First-principles data

## OH-terminated α-cristobalite SiO2(101) with 4.9 single Si-OH groups per nm², band of the C-H stretch of CH2 bonded to C and N (the 3rd highest in wavenumber of 3 such; 2 modes per cell) at the reacting site after the step O-H* + SiMe3(NC4H8) → O-SiMe2(NC4H8)* + CH4, 1.6 nm² cell
r²SCAN+rVV10 results
remark: not checked against measurements; the product may have lower forms
IR intensity per cell with the field normal to the surface: 37 km/mol